Computed values

An O atom (bonded to 2 In and 2 Zn at 1.94 to 2.18 Å) in amorphous InGaZnO4 (cooled at 270 K/ps) (defect-free, quenched sample 6) was studied in HSE06 on r2SCAN geometries (remark: such values missed their lab check; a learned potential made the glass), where its C_Q(¹⁷O) equals 2.54 MHz.